Calculated properties

According to PBE, YBi$_2$O$_4$Cl (space group P4/mmm, tetragonal) (under uniaxial strain of +2.25% in the [001] direction, other dimensions fixed) (remark: doubtful) has a hole mass (harmonic mean over directions) of 1.060 m_e.